Relaxed structures from a DFT study of these cases:
- an O vacancy with added F near the interface of amorphous HfO2 on amorphous SiO2
- an O vacancy near the interface of amorphous HfO2 on amorphous SiO2

They can include metastable forms and reference structures, such as a clean host or a free molecule. Learned potentials proposed many of the starting structures, and made any amorphous part.

A periodic cell (FHf40O149Si35, net moment 1 μB), relaxed in r2SCAN:
225
Lattice="11 0 0 0 11 0 0 0 24.3671" pbc="T T T"
O 7.052 3.674 0.057
Si 8 2.349 0.178
Hf 8.047 7.327 0.174
Hf 3.3 10.773 0.224
O 0.762 8.72 0.494
O 1.24 3.248 0.566
O 7.032 1.229 0.905
Hf 4.315 7.614 0.913
O 9.323 2.768 1.051
O 1.597 0.291 1.232
Hf 10.598 4.61 1.158
O 6.242 7.998 1.21
Hf 10.814 10.348 1.331
O 8.729 5.784 1.446
O 9.037 8.701 1.403
Hf 7.279 10.08 1.493
O 3.971 0.893 1.852
O 3.427 9.285 1.864
O 9.046 0.134 1.992
Hf 2.234 2.115 2.106
O 0.64 5.897 2.252
O 4.202 3.369 2.502
O 3.448 6.699 2.476
Hf 5.666 1.946 2.692
O 0.21 1.525 2.946
O 7.389 3.003 2.94
O 5.83 10.791 2.913
O 0.226 9.14 2.983
Hf 9.26 1.894 3.113
O 9.836 4.101 3.225
Hf 7.926 4.956 3.211
Hf 1.637 7.6 3.252
O 7.547 9.145 3.304
O 1.655 3.552 3.409
Hf 9.363 8.319 3.445
Hf 3.712 10.454 3.512
O 5.988 5.493 3.603
Hf 4.014 5.065 3.673
O 2.547 1.009 3.927
Hf 0.43 5.016 4.307
O 8.351 6.677 4.319
O 8.181 0.601 4.357
O 10.92 7.124 4.426
O 2.773 8.779 4.477
O 5.384 1.699 4.63
O 2.247 6.003 4.633
Hf 6.679 10.127 4.848
Hf 1.106 2.039 4.977
O 9.966 2.295 5.198
O 4.69 10.202 5.227
O 3.917 3.898 5.335
O 9.272 9.117 5.342
O 7.652 4.417 5.422
O 6.173 8.206 5.442
Hf 6.582 6.248 5.639
O 4.531 6.311 5.579
O 0.295 0.181 5.665
O 1.314 3.876 5.862
O 10.187 5.29 6.043
Hf 9.21 0.351 6.08
Hf 4.151 8.375 6.125
Hf 9.855 7.3 6.222
Hf 4.47 2.211 6.336
O 2.455 1.636 6.607
Hf 9.088 3.627 6.561
Hf 2.762 5.178 6.579
O 7.301 10.663 6.704
O 8.058 6.779 7.059
O 0.476 8.069 7.145
O 8.389 1.838 7.181
Hf 0.85 10.113 7.204
O 2.792 9.717 7.357
O 4.9 0.574 7.544
O 3.179 7.042 7.462
O 5.937 2.897 7.602
O 9.833 10.331 7.772
O 5.104 8.761 7.898
O 0.018 3.051 8.032
O 3.443 3.7 7.953
O 1.267 5.537 8.052
O 5.827 5.776 8.118
Hf 6.787 0.985 8.227
Hf 1.855 2.265 8.459
O 8.811 4.249 8.492
O 0.922 0.468 8.69
Hf 1.694 7.444 8.793
Hf 7.798 6.033 8.943
Hf 4.026 10.353 8.936
Hf 5.126 4.022 9.233
Hf 10.837 4.647 9.226
O 9.789 6.507 9.296
Hf 4.924 7.381 9.329
O 3.335 1.288 9.514
O 0.444 8.954 9.628
O 6.109 10.454 9.598
O 8.452 1.108 9.668
O 3.211 8.504 9.685
Hf 10.136 10.801 9.735
O 6.959 7.604 9.823
O 3.804 5.806 9.931
O 5.98 2.207 10.063
O 6.895 4.629 10.206
O 1.414 3.568 10.282
O 1.093 6.308 10.52
Hf 7.998 2.916 10.558
O 9.086 9.276 10.671
O 9.858 3.716 10.901
Hf 10.44 7.682 10.916
O 4.009 3.656 11.026
Hf 7.08 9.367 10.965
O 10.871 0.91 11.16
O 5.157 8.337 11.316
O 3.908 10.598 11.28
Hf 4.22 1.685 11.374
Hf 2.609 5.089 11.425
Hf 0.301 2.643 11.857
O 9.029 6.636 11.967
Si 4.205 9.316 12.202
O 7.335 10.867 12.208
O 2.408 1.889 12.379
O 7.865 2.433 12.43
O 0.367 7.961 12.629
O 5.434 1.577 12.924
Si 6.997 1.2 13.036
O 1.055 4.374 12.956
O 3.495 5.948 12.999
O 7.28 8.209 13.006
O 2.951 8.698 13.025
Si 8.422 7.072 13.365
O 5.207 9.75 13.446
Si 1.813 1.4 13.827
O 0.332 2.004 13.789
O 1.741 10.809 13.905
Si 6.18 8.682 14.144
O 7.724 5.884 14.212
Si 0.063 7.604 14.158
O 9.646 4.139 14.252
Si 2.242 9.365 14.318
Si 0.248 4.543 14.389
Si 4.316 6.078 14.363
O 9.464 7.824 14.371
O 5.364 7.338 14.478
O 7.435 0.953 14.591
O 5.056 4.645 14.61
O 0.402 6.124 14.656
O 2.8 1.925 14.984
O 1.03 8.577 15.02
Si 8.428 4.756 15.14
O 7.046 9.402 15.324
O 3.35 9.524 15.526
O 3.439 6.326 15.737
Si 7.7 10.864 15.713
O 7.227 3.83 15.763
O 0.734 3.877 15.788
Si 5.615 3.951 15.962
O 9.239 10.916 16.233
O 4.963 2.494 16.289
Si 3.43 2.025 16.449
O 9.194 5.402 16.411
O 0.361 1.429 16.87
Si 3.287 10.021 17.02
O 6.88 0.278 17.07
Si 0.9 2.975 17.102
O 3.284 0.586 17.208
O 5.063 4.865 17.213
Si 4.133 6.202 17.196
Si 10.033 0.672 17.44
O 2.506 2.978 17.371
O 5.184 7.402 17.532
F 4.886 9.819 17.543
Si 8.92 5.72 17.956
O 2.502 9.094 18.02
O 7.543 6.51 18.06
O 9.155 1.832 18.187
Si 6.323 10.382 18.233
O 2.998 6.436 18.335
O 0.144 3.499 18.445
O 10.123 6.615 18.526
Si 6.401 7.444 18.599
O 6.977 8.975 18.55
O 10.375 10.582 18.593
O 8.697 4.36 18.79
Si 9.676 3.116 19.051
Si 2.6 7.835 19.077
O 5.879 0.211 19.499
O 1.171 7.685 19.725
Si 10.635 7.259 19.91
O 5.944 7.044 20.092
Si 9.855 10.226 20.098
O 3.698 8.316 20.17
O 9.823 8.622 20.253
O 8.336 10.766 20.294
Si 6.96 0.508 20.694
O 9.639 2.834 20.652
O 7.157 2.089 20.769
O 10.471 6.169 21.091
Si 4.753 7.497 21.114
O 10.821 10.949 21.163
Si 8.325 2.842 21.618
O 3.932 6.238 21.683
O 7.786 4.313 21.975
O 6.312 10.936 22.027
O 5.425 8.469 22.227
Si 0.39 0.341 22.629
O 0.952 1.877 22.591
O 1.035 7.497 22.578
O 5.197 4.208 22.677
Si 10.673 6.555 22.67
O 2.587 4.099 22.763
Si 3.867 5.119 22.885
O 1.688 10.279 22.892
O 8.51 2.02 23.012
Si 6.135 9.696 23.031
Si 6.687 4.622 23.148
O 9.425 7.416 23.158
Si 1.972 2.781 23.503
O 6.776 6.158 23.537
Si 1.582 8.683 23.502
O 10.814 5.296 23.673
O 10.396 0.023 23.825
O 3.173 8.626 23.823
O 7.515 9.326 23.778
O 3.124 1.752 23.993
O 3.918 5.933 24.266
O 5.252 10.231 24.285

A periodic cell (FHf40O149Si35, charge -1), relaxed in r2SCAN:
225
Lattice="11 0 0 0 11 0 0 0 24.3671" pbc="T T T"
O 7.051 3.655 0.037
Si 8.003 2.335 0.172
Hf 8.055 7.315 0.185
Hf 3.309 10.77 0.233
O 0.769 8.707 0.482
O 1.261 3.238 0.559
O 7.043 1.211 0.896
Hf 4.313 7.601 0.922
O 9.326 2.748 1.039
O 1.592 0.296 1.224
Hf 10.591 4.596 1.154
O 6.243 7.991 1.198
Hf 10.824 10.325 1.32
O 8.726 5.751 1.41
O 9.038 8.692 1.401
Hf 7.29 10.075 1.496
O 3.971 0.898 1.847
O 3.476 9.296 1.842
O 9.069 0.126 2
Hf 2.25 2.128 2.118
O 0.613 5.916 2.2
O 4.223 3.36 2.498
O 3.438 6.677 2.468
Hf 5.674 1.936 2.699
O 0.23 1.598 2.948
O 7.394 3.001 2.917
O 5.828 10.792 2.91
O 0.233 9.167 2.989
Hf 9.265 1.903 3.115
O 9.834 4.095 3.225
Hf 7.94 4.954 3.203
Hf 1.608 7.537 3.268
O 7.544 9.149 3.301
O 1.731 3.606 3.409
Hf 9.384 8.363 3.471
Hf 3.692 10.441 3.521
O 5.989 5.488 3.575
Hf 4.016 5.054 3.68
O 2.545 1.014 3.926
Hf 0.466 5.041 4.273
O 8.347 6.687 4.312
O 8.171 0.61 4.35
O 10.894 7.136 4.429
O 2.787 8.781 4.47
O 5.399 1.708 4.64
O 2.295 6.024 4.682
Hf 6.675 10.141 4.843
Hf 1.09 2.071 4.964
O 9.944 2.277 5.202
O 4.686 10.215 5.23
O 3.919 3.902 5.347
O 7.648 4.412 5.405
O 6.177 8.227 5.434
O 9.244 9.146 5.369
O 4.569 6.318 5.585
Hf 6.606 6.267 5.594
O 0.29 0.194 5.656
O 1.324 3.846 5.898
Hf 9.202 0.355 6.078
O 10.184 5.277 6.059
Hf 4.153 8.368 6.109
Hf 9.855 7.287 6.208
Hf 4.471 2.218 6.338
Hf 9.084 3.633 6.543
O 2.464 1.62 6.603
Hf 2.73 5.186 6.571
O 7.287 10.676 6.707
O 8.043 6.762 7.058
O 0.467 8.083 7.147
O 8.388 1.842 7.191
Hf 0.848 10.128 7.188
O 2.785 9.714 7.359
O 3.18 7.046 7.469
O 4.896 0.582 7.551
O 5.938 2.902 7.614
O 9.835 10.346 7.777
O 5.099 8.767 7.898
O 3.443 3.694 7.973
O 0.01 3.044 8.06
O 1.253 5.549 8.073
Hf 6.788 0.989 8.226
O 5.804 5.773 8.165
Hf 1.858 2.275 8.429
O 8.805 4.248 8.491
O 0.929 0.466 8.691
Hf 1.689 7.458 8.787
Hf 7.785 6.024 8.94
Hf 4.013 10.358 8.927
Hf 5.115 4.028 9.236
Hf 10.825 4.651 9.228
O 9.766 6.503 9.331
Hf 4.917 7.387 9.324
O 3.322 1.292 9.52
O 0.435 8.958 9.645
O 6.103 10.455 9.601
O 8.446 1.1 9.678
O 3.205 8.514 9.694
Hf 10.144 10.8 9.733
O 6.954 7.606 9.828
O 3.789 5.819 9.946
O 5.971 2.205 10.077
O 6.899 4.622 10.221
O 1.411 3.585 10.295
O 1.087 6.328 10.534
Hf 7.995 2.914 10.558
O 9.082 9.279 10.677
O 9.851 3.716 10.912
Hf 10.436 7.684 10.923
O 4.004 3.663 11.04
Hf 7.075 9.371 10.954
O 10.867 0.911 11.169
O 5.156 8.341 11.328
O 3.904 10.605 11.29
Hf 4.221 1.691 11.364
Hf 2.599 5.099 11.419
Hf 0.303 2.647 11.847
O 9.038 6.635 11.999
Si 4.201 9.322 12.204
O 7.319 10.857 12.223
O 2.405 1.886 12.382
O 7.856 2.428 12.434
O 0.355 7.981 12.647
O 5.422 1.578 12.935
Si 6.984 1.199 13.036
O 1.044 4.379 12.962
O 3.483 5.951 13.012
O 7.275 8.208 13.018
O 2.942 8.704 13.026
Si 8.419 7.079 13.385
O 5.192 9.751 13.461
Si 1.805 1.401 13.824
O 0.329 2.015 13.793
O 1.719 10.809 13.915
Si 6.171 8.684 14.147
O 7.718 5.891 14.233
Si 0.052 7.609 14.17
O 9.636 4.133 14.264
Si 2.229 9.366 14.317
Si 0.238 4.542 14.388
Si 4.309 6.081 14.367
O 9.455 7.835 14.399
O 5.357 7.34 14.491
O 7.427 0.958 14.595
O 5.052 4.648 14.618
O 0.383 6.124 14.662
O 2.794 1.917 14.987
O 1.029 8.571 15.036
Si 8.423 4.756 15.149
O 7.038 9.404 15.331
O 3.341 9.53 15.523
O 3.433 6.323 15.747
Si 7.699 10.865 15.709
O 7.223 3.831 15.774
O 0.732 3.885 15.792
Si 5.611 3.951 15.966
O 9.243 10.916 16.222
O 4.961 2.493 16.291
Si 3.428 2.022 16.448
O 9.192 5.4 16.419
O 0.365 1.43 16.863
Si 3.29 10.021 17.017
O 6.895 0.278 17.077
Si 0.901 2.976 17.098
O 3.287 0.585 17.215
O 5.058 4.861 17.221
Si 4.131 6.199 17.202
Si 10.037 0.671 17.43
O 2.507 2.978 17.37
O 5.186 7.397 17.535
F 4.897 9.819 17.52
Si 8.923 5.718 17.963
O 2.513 9.094 18.022
O 7.546 6.507 18.071
O 9.16 1.832 18.178
Si 6.326 10.379 18.23
O 2.999 6.435 18.343
O 0.149 3.494 18.446
O 10.129 6.615 18.525
Si 6.399 7.439 18.605
O 6.973 8.97 18.553
O 10.385 10.58 18.579
O 8.703 4.357 18.794
Si 9.681 3.111 19.05
Si 2.604 7.836 19.083
O 5.875 0.21 19.492
O 1.171 7.693 19.722
Si 10.637 7.261 19.912
O 5.941 7.033 20.092
Si 9.862 10.228 20.086
O 3.702 8.317 20.173
O 9.821 8.624 20.242
O 8.341 10.771 20.26
O 9.645 2.824 20.648
Si 6.967 0.507 20.683
O 7.163 2.087 20.755
O 10.47 6.168 21.085
Si 4.754 7.493 21.121
O 10.826 10.951 21.148
Si 8.33 2.835 21.615
O 3.927 6.234 21.677
O 7.794 4.308 21.963
O 6.334 10.924 22.012
O 5.435 8.467 22.219
Si 0.396 0.329 22.624
O 0.957 1.866 22.584
O 1.04 7.486 22.568
O 2.596 4.084 22.747
O 5.206 4.208 22.653
Si 10.679 6.538 22.673
Si 3.871 5.109 22.878
O 1.69 10.262 22.874
O 8.511 2.006 23.001
Si 6.147 9.693 23.029
Si 6.694 4.618 23.139
O 9.432 7.401 23.16
Si 1.984 2.766 23.497
O 6.784 6.153 23.524
Si 1.592 8.67 23.493
O 10.826 5.268 23.649
O 10.393 0.005 23.807
O 3.182 8.609 23.815
O 7.524 9.319 23.773
O 3.144 1.734 23.956
O 3.926 5.92 24.257
O 5.258 10.245 24.261

A periodic cell (FHf40O149Si35, net moment 1 μB), relaxed in r2SCAN:
225
Lattice="11 0 0 0 11 0 0 0 24.3671" pbc="T T T"
O 7.052 3.721 0.096
Si 7.992 2.389 0.201
Hf 8.053 7.369 0.162
Hf 3.316 10.769 0.234
O 1.23 3.291 0.582
O 0.796 8.749 0.557
O 7.008 1.273 0.922
Hf 4.351 7.625 0.91
O 9.314 2.811 1.088
Hf 10.611 4.627 1.151
O 6.271 8.008 1.246
O 1.649 0.279 1.276
O 9.05 8.74 1.398
Hf 10.82 10.415 1.388
O 8.739 5.849 1.502
Hf 7.261 10.089 1.481
O 3.999 0.891 1.876
O 3.422 9.28 1.891
O 9.004 0.162 1.974
Hf 2.249 2.111 2.075
O 0.672 5.874 2.281
O 4.172 3.381 2.517
O 3.466 6.713 2.475
Hf 5.664 1.958 2.696
O 0.167 1.393 2.912
O 5.846 10.79 2.93
O 7.385 3.018 2.981
O 0.213 9.136 2.998
Hf 9.245 1.887 3.112
O 9.832 4.128 3.231
Hf 7.918 4.977 3.22
Hf 1.651 7.64 3.214
O 7.554 9.13 3.298
O 1.529 3.461 3.413
Hf 9.348 8.276 3.404
Hf 3.737 10.461 3.507
O 5.995 5.498 3.64
Hf 4.024 5.09 3.673
O 2.553 1.01 3.922
Hf 0.403 4.989 4.332
O 8.369 6.663 4.339
O 8.184 0.589 4.364
O 10.937 7.103 4.4
O 2.758 8.763 4.476
O 5.36 1.686 4.625
O 2.209 5.98 4.586
Hf 6.689 10.084 4.849
Hf 1.126 1.969 4.992
O 10.009 2.316 5.17
O 4.7 10.17 5.222
O 3.891 3.877 5.313
O 9.286 9.091 5.3
O 7.668 4.419 5.449
O 6.162 8.156 5.444
O 4.491 6.279 5.57
O 0.296 0.15 5.679
Hf 6.555 6.205 5.719
O 1.286 3.87 5.823
O 10.197 5.294 6.034
Hf 9.213 0.325 6.074
Hf 4.135 8.357 6.122
Hf 9.845 7.299 6.209
Hf 4.459 2.192 6.333
O 2.433 1.627 6.607
Hf 9.11 3.603 6.578
Hf 2.77 5.144 6.582
O 7.312 10.63 6.697
O 8.387 1.82 7.146
O 8.073 6.797 7.063
O 0.481 8.025 7.121
Hf 0.84 10.068 7.228
O 2.789 9.702 7.342
O 3.169 7.011 7.444
O 4.896 0.55 7.526
O 5.934 2.879 7.568
O 9.815 10.287 7.756
O 3.438 3.67 7.926
O 5.098 8.732 7.884
O 0.011 3.04 7.995
O 1.276 5.49 8.032
O 5.859 5.76 8.029
Hf 6.777 0.965 8.218
Hf 1.837 2.233 8.49
O 8.808 4.223 8.497
O 0.891 0.455 8.683
Hf 1.686 7.4 8.784
Hf 7.815 6.032 8.94
Hf 4.037 10.319 8.935
Hf 5.132 3.991 9.217
Hf 10.841 4.616 9.235
O 9.81 6.48 9.263
Hf 4.917 7.348 9.317
O 3.336 1.253 9.486
O 8.456 1.106 9.629
O 0.447 8.927 9.579
O 6.104 10.434 9.583
O 3.201 8.463 9.656
Hf 10.1 10.783 9.728
O 6.952 7.585 9.797
O 3.818 5.756 9.893
O 5.989 2.192 10.017
O 6.878 4.631 10.175
O 1.407 3.511 10.265
Hf 8.003 2.917 10.526
O 1.094 6.257 10.497
O 9.078 9.237 10.645
O 9.87 3.684 10.889
Hf 10.449 7.664 10.906
O 4.008 3.613 10.988
Hf 7.07 9.338 10.98
O 10.855 0.876 11.141
O 3.887 10.554 11.245
O 5.136 8.301 11.271
Hf 4.197 1.643 11.367
Hf 2.609 5.04 11.417
Hf 0.293 2.59 11.895
O 9.056 6.598 11.936
O 7.39 10.886 12.127
Si 4.202 9.281 12.185
O 2.396 1.859 12.353
O 7.863 2.448 12.39
O 0.41 7.946 12.58
O 5.448 1.542 12.862
O 3.503 5.908 12.945
O 7.298 8.167 12.935
Si 7.02 1.191 12.989
O 1.05 4.328 12.964
O 2.989 8.672 13.06
Si 8.458 7.058 13.34
O 5.27 9.733 13.357
O 0.344 1.888 13.78
Si 1.871 1.404 13.856
O 2.004 10.832 14.032
Si 0.115 7.628 14.126
Si 6.203 8.647 14.098
O 7.76 5.897 14.215
O 9.657 4.149 14.268
Si 4.319 6.053 14.322
O 9.51 7.841 14.305
Si 0.257 4.558 14.411
O 5.37 7.307 14.382
Si 2.383 9.338 14.422
O 7.457 0.941 14.522
O 5.068 4.63 14.573
O 0.437 6.141 14.626
O 2.812 2.128 14.93
O 1.064 8.61 14.986
Si 8.434 4.763 15.166
O 7.118 9.357 15.216
O 3.497 9.347 15.608
O 3.415 6.315 15.664
Si 7.606 10.861 15.684
O 7.217 3.849 15.764
O 0.728 3.875 15.799
Si 5.597 3.963 15.959
O 4.95 2.516 16.296
O 9.122 10.953 16.297
Si 3.419 2.02 16.422
O 9.193 5.398 16.445
O 6.584 0.208 16.887
O 0.25 1.449 16.893
O 3.219 0.532 16.997
Si 0.871 2.957 17.12
Si 4.109 6.25 17.135
Si 3.416 9.959 17.099
O 5.02 4.899 17.175
O 2.473 2.914 17.392
O 5.158 7.46 17.392
Si 9.92 0.709 17.504
F 4.749 9.826 17.919
Si 8.831 5.757 17.973
O 7.398 6.434 17.999
O 2.366 9.113 17.973
O 9.089 1.922 18.227
O 2.992 6.489 18.286
Si 6.994 10.573 18.328
O 7.084 8.958 18.431
O 0.135 3.535 18.457
O 9.968 6.729 18.549
Si 6.356 7.53 18.483
O 10.309 10.672 18.695
O 8.695 4.428 18.871
Si 2.533 7.879 19.026
Si 9.673 3.178 19.083
O 6.094 0.189 19.536
O 1.123 7.627 19.691
Si 10.581 7.302 19.917
O 5.863 7.163 19.988
O 3.57 8.349 20.19
Si 9.879 10.283 20.216
O 9.843 8.677 20.346
O 9.671 2.877 20.69
O 8.444 10.83 20.73
Si 6.997 0.557 20.816
O 7.166 2.151 20.862
Si 4.707 7.572 21.05
O 10.447 6.199 21.104
O 10.977 10.95 21.198
Si 8.364 2.889 21.658
O 3.968 6.282 21.687
O 7.848 4.368 22.038
O 6.224 0.046 22.128
O 5.402 8.526 22.19
O 1.015 1.912 22.619
O 1.039 7.529 22.613
Si 0.459 0.375 22.666
O 5.227 4.237 22.675
Si 10.671 6.594 22.666
O 2.62 4.14 22.788
Si 3.907 5.164 22.872
Si 6.111 9.725 23.026
O 1.754 10.314 22.978
O 8.55 2.07 23.062
Si 6.707 4.658 23.166
O 9.438 7.465 23.171
Si 2.002 2.834 23.529
Si 1.596 8.697 23.55
O 6.775 6.193 23.568
O 10.794 5.342 23.697
O 7.5 9.341 23.769
O 10.463 0.071 23.87
O 3.191 8.623 23.852
O 3.125 1.816 24.117
O 3.958 5.949 24.276
O 5.263 10.187 24.354

A periodic cell (FHf40O149Si35, charge -1), relaxed in r2SCAN:
225
Lattice="11 0 0 0 11 0 0 0 24.3671" pbc="T T T"
O 7.108 3.706 0.203
Hf 8.043 7.397 0.16
Hf 3.378 10.748 0.223
Si 8.076 2.394 0.251
O 1.214 3.281 0.573
O 0.901 8.693 0.657
O 7.085 1.261 0.92
Hf 4.386 7.56 0.874
O 9.38 2.807 1.155
Hf 10.628 4.634 1.153
O 6.273 8.123 1.204
O 1.686 0.257 1.309
O 9.07 8.734 1.384
Hf 10.869 10.402 1.413
O 8.753 5.88 1.517
Hf 7.305 10.12 1.458
O 3.582 9.303 1.823
O 4.04 0.903 1.866
O 9.059 0.155 1.992
Hf 2.282 2.109 2.06
O 0.694 5.872 2.276
O 4.192 3.387 2.509
O 3.476 6.727 2.467
Hf 5.69 1.969 2.702
O 0.201 1.376 2.947
O 5.891 10.817 2.918
O 7.419 3.007 2.996
O 0.202 9.136 3.032
Hf 9.28 1.882 3.145
O 9.846 4.144 3.246
Hf 7.928 4.974 3.218
Hf 1.631 7.623 3.194
O 7.57 9.137 3.283
O 1.547 3.464 3.395
Hf 9.344 8.266 3.408
Hf 3.77 10.461 3.476
O 6.001 5.503 3.606
Hf 4.029 5.096 3.661
O 2.595 1.019 3.916
Hf 0.418 4.978 4.339
O 8.359 6.66 4.349
O 8.207 0.58 4.37
O 10.931 7.084 4.396
O 2.785 8.77 4.407
O 5.387 1.704 4.624
O 2.216 5.987 4.578
Hf 6.709 10.086 4.843
Hf 1.147 1.953 4.981
O 10.023 2.315 5.178
O 4.718 10.18 5.197
O 3.906 3.882 5.298
O 9.28 9.072 5.311
O 7.661 4.417 5.439
O 6.166 8.162 5.428
O 4.502 6.285 5.555
O 0.306 0.145 5.698
Hf 6.564 6.211 5.709
O 1.306 3.859 5.809
O 10.2 5.282 6.033
Hf 9.222 0.322 6.09
Hf 4.135 8.372 6.101
Hf 9.841 7.281 6.226
Hf 4.468 2.199 6.33
O 2.447 1.632 6.602
Hf 9.1 3.604 6.583
Hf 2.786 5.144 6.571
O 7.313 10.636 6.696
O 8.055 6.79 7.063
O 0.496 8.018 7.098
O 8.394 1.818 7.152
O 2.796 9.727 7.295
Hf 0.841 10.058 7.252
O 3.176 7.015 7.427
O 4.902 0.559 7.515
O 5.942 2.885 7.567
O 9.808 10.292 7.767
O 3.452 3.674 7.913
O 5.092 8.748 7.861
O 0.004 3.034 7.976
O 1.283 5.469 7.989
O 5.858 5.755 8.044
Hf 6.776 0.981 8.225
Hf 1.837 2.24 8.481
O 8.799 4.234 8.486
O 0.895 0.461 8.693
Hf 1.678 7.372 8.768
Hf 4.032 10.332 8.925
Hf 7.802 6.035 8.964
O 9.828 6.499 9.138
Hf 5.132 3.995 9.223
Hf 10.835 4.609 9.214
Hf 4.895 7.358 9.292
O 3.34 1.271 9.472
O 0.433 8.923 9.54
O 8.451 1.121 9.646
O 3.171 8.48 9.608
O 6.089 10.456 9.579
Hf 10.089 10.806 9.739
O 6.931 7.615 9.759
O 3.789 5.778 9.889
O 5.991 2.2 10.016
O 1.399 3.504 10.245
O 6.878 4.629 10.194
O 1.057 6.213 10.432
Hf 7.98 2.905 10.59
O 9.051 9.26 10.629
Hf 10.383 7.655 10.809
O 9.855 3.681 10.877
O 4.008 3.629 10.973
Hf 7.032 9.348 10.985
O 10.853 0.884 11.152
O 5.092 8.315 11.215
O 3.862 10.561 11.22
Hf 4.159 1.649 11.38
Hf 2.585 5.041 11.419
O 8.906 6.574 11.73
Hf 0.296 2.603 11.906
Si 4.142 9.267 12.159
O 7.381 10.871 12.157
O 2.398 1.962 12.37
O 7.846 2.414 12.451
O 0.367 7.75 12.46
O 5.425 1.529 12.851
O 1.007 4.367 12.933
O 7.206 8.118 12.868
Si 6.984 1.156 13.044
O 3.436 5.884 12.979
O 2.936 8.613 12.988
Si 8.354 6.972 13.18
O 5.23 9.701 13.321
O 1.911 10.783 13.637
Si 1.863 1.355 13.844
O 0.357 1.925 13.788
O 7.699 5.776 14.035
Si 0.034 7.563 14.018
O 9.42 7.732 14.13
Si 6.147 8.609 14.074
O 9.657 4.122 14.287
Si 2.263 9.364 14.315
Si 0.251 4.557 14.41
Si 4.256 6.043 14.358
O 5.343 7.263 14.368
O 7.335 0.875 14.593
O 4.992 4.612 14.586
O 0.4 6.138 14.644
O 0.884 8.66 14.783
O 2.838 1.899 14.981
Si 8.385 4.752 15.103
O 7.1 9.271 15.183
O 3.268 9.427 15.548
O 7.188 3.828 15.711
O 3.426 6.352 15.733
O 0.797 3.905 15.776
Si 7.4 10.78 15.765
Si 5.574 3.992 15.973
O 4.898 2.593 16.374
O 9.07 5.507 16.36
Si 3.444 1.873 16.499
O 8.826 10.948 16.518
O 10.976 1.574 16.751
Si 2.357 10.222 16.848
O 6.186 10.993 16.8
O 3.575 0.422 17.132
Si 0.81 2.941 17.077
O 5.168 5.037 17.164
Si 4.193 6.355 17.175
O 2.379 2.733 17.399
O 5.216 7.601 17.435
Si 9.822 0.741 17.525
Si 8.857 5.824 17.924
O 2.596 9.045 18.019
O 7.563 6.721 18.088
Si 6.01 10.515 18.312
O 9.029 1.896 18.382
O 0.083 3.554 18.415
O 3.141 6.463 18.396
O 10.128 6.627 18.488
Si 6.385 7.667 18.557
O 6.925 9.193 18.584
O 10.342 10.695 18.653
O 8.635 4.463 18.766
F 4.638 10.13 18.954
Si 9.628 3.233 19.076
Si 2.633 7.881 19.077
O 6.524 0.714 19.225
O 1.196 7.597 19.71
Si 10.659 7.268 19.863
O 5.893 7.171 20.025
O 9.871 8.641 20.237
Si 9.972 10.251 20.159
O 3.549 8.268 20.379
Si 7.163 0.626 20.679
O 9.664 3.047 20.708
O 8.596 10.907 20.672
O 7.206 2.174 21.094
O 10.469 6.195 21.082
Si 4.74 7.494 21.121
O 0.089 10.829 21.187
Si 8.425 2.98 21.748
O 4.071 6.145 21.713
O 6.255 10.794 21.723
O 7.85 4.436 22.16
O 5.452 8.377 22.313
O 1.011 1.844 22.63
Si 10.644 6.587 22.645
Si 0.494 0.292 22.666
O 0.996 7.541 22.656
O 2.61 4.073 22.759
O 5.236 4.13 22.824
Si 3.909 5.07 22.911
Si 6.159 9.719 22.905
O 1.801 10.268 23.036
O 8.72 2.165 23.138
O 9.372 7.424 23.12
Si 6.694 4.636 23.292
Si 1.981 2.794 23.529
Si 1.636 8.652 23.603
O 10.775 5.346 23.694
O 7.525 9.395 23.737
O 6.679 6.159 23.754
O 3.236 8.557 23.85
O 10.491 10.965 23.863
O 5.288 10.383 24.117
O 3.109 1.813 24.156
O 3.878 5.867 24.308
